Q: What does rev-vdW-DF2 give for orthorhombic Sc3Zr3Ru3CuPt2 in Imm2 (remark: doubtful: it includes the strain energy of another functional's geometry)?
A: The energy relative to the composition-weighted average of ScZrRuPt and ScZrRuCu in their F-43m forms is -12.18 meV per atom.

Task: estimate the HISS result for hexagonal HfTi2 in P6/mmm (lattice parameters set to HfZr2 values) (remark: without LO-TO splitting).
Answer: highest-frequency Γ mode without LO–TO splitting 158 1/cm

Task: estimate the RPA@r²SCAN result for hexagonal CaCuB in P-6m2.
Answer: formation energy per atom 0.19 eV per atom

Task: estimate the GGA-PBEsol result for rhombohedral GaAlSe3 in R3c.
Answer: formation energy per atom -0.61 eV per atom

Task: estimate the GGA-PBEsol result for tetragonal ordered CsLiSe0.5Te0.5 in P4mm (remark: without LO-TO splitting).
Answer: highest-frequency Γ mode without LO–TO splitting 329 1/cm

Q: What does r²SCAN+D3(BJ)-ATM give for trigonal Cd3Be3S2Se4 in P3m1 (remark: without LO-TO splitting)?
A: The highest-frequency Γ mode without LO–TO splitting is 606 1/cm.

Q: What does LDA (VWN) give for ZrRuIr6 in P4/mmm?
A: The density of states N(E) averaged over approximately EF ± 0.2 eV is 0.812 states/eV per atom.

Task: estimate the r²SCAN result for monoclinic Mo3RuCN3 in Pm.
Answer: formation energy per atom -0.19 eV per atom

Task: estimate the PET-OMat-S (machine-learned potential) result for Pt2AgGa2 in P-3m1.
Answer: volume 17.8 Å³ per atom

Q: What does HSE give for hexagonal PdInBi in P6_3mc?
A: The K0 is 67 GPa.

Q: What does HSE give for monoclinic ordered Ga0.5Al0.5Sb in P2_1/m (remark: doubtful: it includes the strain energy of another functional's geometry)?
A: The formation energy per atom is -0.14 eV per atom.

Q: What does TPSS give for cubic RhPt in Pm-3m?
A: The calculated bandgap is 0.00 eV.

Q: What does PET-OMat-S (machine-learned potential) give for orthorhombic Ni5Ag3 in Cmmm?
A: The K0 is 147 GPa.

Task: estimate the r²SCAN result for hexagonal ZrPtIn in P6_3/mmc.
Answer: c-axis resistivity scaling figure of merit (ρ0λ) 9.600 10⁻¹⁶ Ω m²

Q: What does PET-OMAD-S (machine-learned potential) give for orthorhombic PdPt3S4 in Fmmm?
A: The modulus of rigidity (Hill average) is 26.40 GPa, the VRH-averaged elastic modulus E is 74.04 GPa, the Γ-point frequency of the computational cell's topmost phonon branch is 449.9 1/cm, the energy relative to the composition-weighted average of PtS and PdS in their P42/mmc forms is -2.931 meV per atom, the Hill-averaged Poisson ratio is 0.402 and the longitudinal acoustic velocity (polycrystalline average) is 4.168 km s⁻¹.

Q: What does HSE give for tetragonal Fe7Ga in I4/mmm (+1.5% (110) biaxial strain)?
A: The calculated bandgap is 0.00 eV.

Q: What does GGA-PBEsol give for trigonal Ti5NbC3N3 in P3m1?
A: The electrical resistivity at 300 K is 19.2 uOhm cm.

Q: What does HLE17 give for trigonal SrSnTeO6 in P312?
A: The calculated bandgap is 3.30 eV.

Task: estimate the HSE result for tetragonal AgIn2Sn in P4mm.
Answer: calculated bandgap 0.00 eV

Task: estimate the HSE result for monoclinic PbTi4O9 in C2 (lattice parameters set to PbGe4O9 values).
Answer: average nearest-neighbor distance ⟨dNN⟩ 1.849 Å and average distance from the Ti site to its first coordination shell 1.849 Å

Task: estimate the DFT-LDA result for tetragonal CuAl2AsSe2 in I-4m2.
Answer: volume 21.5 Å³ per atom

Task: estimate the GGA-PBEsol result for hexagonal Nb5CN4 in P-6m2.
Answer: formation energy per atom -1.13 eV per atom

Task: estimate the SevenNet-l3i5 (machine-learned potential) result for tetragonal MgAg2SnTe4 in I-4.
Answer: wavenumber of the lowest-lying optical phonon at the Brillouin zone centre (negative if imaginary) 28.18 1/cm

Task: estimate the HISS result for HfZr2Pd in P4/mmm (remark: without LO-TO splitting).
Answer: highest-frequency Γ mode without LO–TO splitting 176 1/cm